r2SCAN+U predicts that Ce2Br5Cl (Pm) has a mean net atomic charge of Ce from Bader analysis of 2.04 e, a mean net atomic charge of Br from Bader analysis of -0.67 e and a mean net atomic charge of Cl from Bader analysis of -0.73 e.
r2SCAN+U predicts that clinopyroxene CaNiGe₂O₆ has a Pugh's ductility index (B/G) of 2.06, a v_l of 6.26 km s⁻¹, a shear-wave speed c_s of 3.40 km s⁻¹, an average elastic wave velocity v_m of 3.79 km s⁻¹, a T_Debye of 496 K and a glass limit of κ_lat of 1.4 W m⁻¹ K⁻¹.
r²SCAN predicts that Ir₂Pt (I4/mmm, no. 139) has an Im ε_inter at ħω = 3 eV of 16 and an Im ε_inter at ħω = 5 eV of 5.9.
r2SCAN+rVV10 predicts that ordered InTe₀.₇₅Se₀.₂₅ (P2/c, no. 13) has a plasma frequency ω_p of 5.68 eV, a Fermi-surface rms average of v_F of 8.93 ×10⁵ m/s, a resistivity–mean free path product (ρλ) of 14.3 ×10⁻¹⁶ Ω m², a ħω_p,min of 5.50 eV, a largest intraband plasma frequency of 5.95 eV and a resistivity × MFP along the best axis of 13.0 ×10⁻¹⁶ Ω m².
r²SCAN gives DyWO₄Br (P1̄, no. 2) a shear modulus G of 25.0 GPa, a modulus of elasticity of 65.1 GPa, a Poisson ratio (ν) of 0.30, a crystal density of 6.52 g/cm^3, a bulk modulus (K) of 52.8 GPa and a universal anisotropy index A^U of 1.8.
r2SCAN+U predicts that TlPuVO₆ (C2, no. 5) has a d_NN(V–O) of 1.70 angstrom, a d_NN(Pu–O) of 1.76 angstrom and a d_NN(Tl–O) of 2.78 angstrom.
r2SCAN+U gives Ac₃Ni₂GaO₉ (P3̄m1, no. 164) a D(E_F) with spin-orbit interaction of 0.09 per eV per atom.
HSE06 predicts that LaFeWO₆ (Pc, no. 7) has a largest magnitude of the magnetisation integrated over one Fe-centred atomic sphere of 4.04 μB.